PBEsol run on PdKCsH2 [I4mm, no. 107], (110)-oriented surface, 9.0 Å film finished: E_surf = 0.17 J m⁻²
SCAN run on Cd2ZnS2Te [P3m1], neutral Te-on-Cd antisite (site 1 of 4), 36-atom cell finished: calculated widest band gap in the vicinity of the Fermi level = 0.840 eV, calculated gap between the highest occupied and lowest unoccupied levels = 0.840 eV
PBEsol run on PdMg2Sr [Cmcm, no. 63], Ba_Sr, 1 in 8 finished: electronic density of states near the Fermi level (within about 0.4 eV) = 0.551 states/eV per atom
rVV10 run on PdHfTe4 [P-3m1, no. 164], P_Te (next to 3 Pd), 1 in 16 finished: substitutional energy = 0.69 eV
PBEsol run on CaPt2GeSi [P4/nmm] finished: electronic density of states near the Fermi level (within about 0.4 eV) = 0.458 states/eV per atom
BLYP run on Cu2Ag2Co3 [I4mm, no. 107], (100)-oriented surface, 6.6 Å film finished: electronic density of states near the Fermi level (within about 0.2 eV) = 0.918 states/eV per atom, spin polarisation of the electronic states near the Fermi level = -67.67 %, maximum site-projected spin moment = 1.867 μ_B
r²SCAN+rVV10 run on CrV [Fd-3m, no. 227], (111)-oriented surface, 10.0 Å film finished: electronic density of states near the Fermi level (within about 0.2 eV) = 1.092 states/eV per atom
PBEsol run on Mn2NiPtS4O16 [C2/m] finished: volume per atom = 12.0 Å3/atom
r²SCAN+D3(BJ)-ATM run on TiIn2CaO6 [R3, no. 146], neutral V_Ca, 40-atom cell finished: net spin magnetic moment per cell = 2 μ_B, maximum site-projected spin moment = 0.371 μ_B
r²SCAN+SOC run on Pd9Hf2La [P4/mmm, no. 123], Au_Pd (site 1 of 4), 1 in 18 (remark: doubtful: it includes the strain energy of another functional's geometry) finished: substitutional energy = 0.70 eV
MACE-MPA-0 (machine-learned potential) run on AuCuSn2 [P-3m1], neutral Sn vacancy (next to 6 Au), 36-atom cell, from the pure elements finished: E_form = 1.01 eV
r2SCAN run on Si3Te4 [C2/m, no. 12] finished: ΔHf = 0.17 eV atom⁻¹
MS-PBEl run on Nb5Ba2O9 [P4/mmm, no. 123], Sc_Ba, 1 in 4 (remark: doubtful: it includes the strain energy of another functional's geometry) finished: substitutional energy = 2.44 eV
r2SCAN run on Fe4MnTi [F-43m, no. 216], Sc_Ti, 1 in 4 (remark: doubtful) finished: substitutional energy = 0.71 eV
PBEsol run on HgCdMg2Se4 [Cm, no. 8] finished: electron effective mass = 0.11 mₑ
optB86b-vdW run on SnZrHf2S8 [C2/m, no. 12] (remark: doubtful: it includes the strain energy of another functional's geometry) finished: ΔHf = -1.42 eV atom⁻¹
HSE06 run on Ir3MoTi4 [I4/mmm, no. 139], (100)-oriented surface, 10.9 Å film finished: work function = 4.67 eV
HSE06 run on MgCaS2, thin film exposing the (001) face, about 8 Å thick (on the ordered crystal's own axes), with Mn for the outermost Mg finished: net spin moment = 0.83 Bohr magnetons per atom
r2SCAN run on RuWTaTi [P4mm, no. 99], (110)-oriented surface, 13.3 Å film finished: E_surf = 2.98 J m⁻²
PBEsol run on Al6Au3Co [P3m1, no. 156] finished: C33 = 238.5 GPa, C44 = 59.73 GPa, Hill-averaged Poisson ratio = 0.311, polycrystalline longitudinal sound velocity = 4.916 km s⁻¹, isotropic aggregate VS = 2.574 km s⁻¹, Debye temperature from elastic constants = 338.8 K
BEEF-vdW run on AlGa3P2Sb2 [R3m, no. 160], (11-20)-oriented surface, 6.1 Å film finished: ionisation energy = 5.24 eV
HISS run on TiTa3Nb2C3 [P3m1], neutral Ta-on-Nb antisite (site 1 of 2), 36-atom cell finished: electronic density of states near the Fermi level (within about 0.4 eV) = 0.290 states/eV per atom
PBEsol run on AlV3Zr2 [R-3m, no. 166], Si_Al, 1 in 4 finished: substitutional energy = -1.29 eV
MGGAC run on InTiF5 [Imm2], (010) surface, 13.4 Å film finished: electron affinity χ = 5.87 eV